Calculated properties

Q: What does r²SCAN+rVV10 give for Ca3PbSe4(100) (Pm-3m, cubic)?
A: The surface energy is 0.51 J/m².

Task: estimate the r²SCAN+rVV10 result for CsLiZn2Te3(112) (P42/mmc, tetragonal).
Answer: surface energy 0.26 J/m²

Task: estimate the r²SCAN+rVV10 result for Zn3SbTe2(01-11) (P3m1, trigonal).
Answer: surface energy 0.43 J/m²

Q: What does r²SCAN+rVV10 give for the (110) surface of zinc-blende HgSe (F-43m)?
A: The surface energy is 0.31 J/m².

Q: What does DFT (r2SCAN) give for the (110) surface of Si4C3 (I213) (remark: may be polar)?
A: The surface energy is 2.20 J/m².

Q: What does r²SCAN+rVV10 give for the (104) surface of SrZn2Sb2 (I4/mmm)?
A: The surface energy is 0.51 J/m².

Task: estimate the DFT (r2SCAN) result for dicalcium nitride(0001) (R-3m, rhombohedral).
Answer: surface energy 0.50 J/m²

Q: What does DFT (r2SCAN) give for LiCuTe(110) (I-4c2, tetragonal) (remark: perhaps lowered by a distortion)?
A: The surface energy is 0.34 J/m².

Q: What does DFT (r2SCAN) give for Mg4Pd3Cu(211) (Im-3m, cubic)?
A: The surface energy is 1.31 J/m².

Task: estimate the DFT (r2SCAN) result for the (001) surface of Pb2UO2(PO4)2 (P-1).
Answer: surface energy 0.37 J/m²

Task: estimate the DFT (r2SCAN) result for β-gallium(III) selenide(100) (Cc, monoclinic) (remark: may be polar).
Answer: surface energy 0.47 J/m²

Q: What does r²SCAN+rVV10 give for Pb3SnGe4Te8(111) (Cm, monoclinic)?
A: The surface energy is 0.39 J/m².

Q: What does r²SCAN+rVV10 give for Be3TeSe2(010) (Imm2, orthorhombic)?
A: The surface energy is 0.63 J/m².

Task: estimate the r²SCAN+U result for ilmenite-type ZnMnO3(0001).
Answer: surface energy 0.65 J/m²

Q: What does DFT (r2SCAN) give for Ti2ReB2(111) (P4/mbm, tetragonal)?
A: The surface energy is 3.58 J/m².

Q: What does DFT (r2SCAN) give for SmNiC2(211) (Amm2, orthorhombic) (spin-unpolarized)?
A: The surface energy is 1.72 J/m².

Q: What does r²SCAN+rVV10 give for silver indium telluride(100) (I-42d, tetragonal) (remark: perhaps lowered by a distortion)?
A: The surface energy is 0.46 J/m².

Task: estimate the DFT (r2SCAN) result for copper aluminum disulfide(102) (P-42c, tetragonal).
Answer: surface energy 0.74 J/m²

Q: What does DFT (r2SCAN) give for Pt2P2HS2Cl(70-2) (Pc, monoclinic) (remark: may be polar)?
A: The surface energy is 0.61 J/m².

Q: What does r²SCAN+rVV10 give for TlNbI3BrCl2(10-1) (P1, triclinic)?
A: The surface energy is 0.17 J/m².

Task: estimate the r²SCAN+U result for 3R-cuprous ferrite(01-12).
Answer: surface energy 0.76 J/m²

Q: What does r²SCAN+rVV10 give for tetragonal barium peroxide(001)?
A: The surface energy is 0.49 J/m².

Q: What does r²SCAN+rVV10 give for the (0001) surface of NaSnP (P63mc)?
A: The surface energy is 0.54 J/m².

Task: estimate the DFT (r2SCAN) result for aluminum perrhenate(10-11) (R3, rhombohedral) (remark: may be polar).
Answer: surface energy 0.32 J/m²